Calculated properties

Cr2NbO6 (space group P21/c) was studied in r2SCAN+U, where its formation energy per atom equals -2.5 eV per atom.

AgInS2 (space group Pna21) was studied in DFT-HSE06, where its formation energy per atom equals -0.6 eV per atom.

Within r2SCAN+rVV10, SnZnSiO₅ (space group P2₁/c, No. 14) is found to have a formation energy per atom of -2.3 eV per atom.

Within r2SCAN+rVV10, PtSnO (space group R32) is found to have a formation energy per atom of -0.8 eV per atom.

Ga2O2(SeO3) (space group Pbcm) was studied in r2SCAN+rVV10, where its formation energy per atom equals -1.5 eV per atom.

SiN2 (space group Pa-3) was studied in r2SCAN+rVV10, where its formation energy per atom equals -0.7 eV per atom.

NbMnP₂O₆ (space group P1̄, No. 2) was studied in r2SCAN+U+rVV10, where its formation energy per atom equals -2.3 eV per atom.

Within r2SCAN+rVV10, ThZrSe2S2 (space group P21/m) is found to have a formation energy per atom of -1.8 eV per atom.

α-dilithium oxide was studied in DFT-r2SCAN, where its formation energy per atom equals -2.0 eV per atom. Experiment gives it a formation enthalpy of -599 kJ/mol (298 K).

ZrYAsS₅ (space group P1̄, No. 2) was studied in r2SCAN+rVV10, where its formation energy per atom equals -1.4 eV per atom.

Within r2SCAN+rVV10, K₂SeI₆ (space group P2₁/c, No. 14) is found to have a formation energy per atom of -0.8 eV per atom.

Mg2Fe2Se5 (space group C2/m) was studied in r2SCAN+rVV10, where its formation energy per atom equals -0.7 eV per atom.